Calculated properties

## trigonal cadmium mercury zinc selenide CdHgZnSe3 [No. 156]
MACE-MPA-0 (machine-learned potential) results
atomic volume: 28.2 Å³ per atom

## hexagonal copper gallium iron oxide Cu2GaFeO4 [No. 187]
SevenNet-0 (machine-learned potential) results
atomic volume: 11.5 Å³ per atom

## orthorhombic As3BiGa4 [No. 38], Imm2-ordered
DFT (r2SCAN) results
atomic volume: 24.9 Å³ per atom

## rhombohedral Zr3TaNb8 intermetallic [No. 160], +0.5% (10-10) biaxial strain
hybrid DFT (HSE06) results
atomic volume: 19.6 Å³ per atom

## orthorhombic yttrium nickel germanide Y2NiGe6 [No. 38]
DFT (r2SCAN) results
atomic volume: 19.1 Å³ per atom

## monoclinic strontium calcium oxide SrCa4O5 [No. 12]
rigid-ion Morse (force field) results
atomic volume: 14.2 Å³ per atom

## monoclinic zirconium titanium germanide Zr2Ti3Ge4 [No. 14], +2.4% (001) biaxial strain
DFT (r2SCAN) results
atomic volume: 17.7 Å³ per atom

## tetragonal Zr5Ni4Al intermetallic [No. 83]
EAM (force field) results
atomic volume: 16.9 Å³ per atom